Simulation summary

InGaZnO4 (amorphous, quench rate = 3 K/ps), O atom (bonded to 1 In and 2 Ga; 3.56 Å from the defect) at interstitial H (charge -1; as a hydroxyl; nearest metals Ga at 2.4 Å, In at 2.6 Å, Ga at 2.7 Å, Ga at 2.9 Å and Zn at 3.1 Å) by HSE06 on r²SCAN geometries (remark: such values missed their lab check; a learned potential made the glass; metals trap two of the electrons, and in HSE06 such forms are almost never as stable as charge +1) => ¹⁷O NMR quadrupolar coupling parameter C_Q 5.79 MHz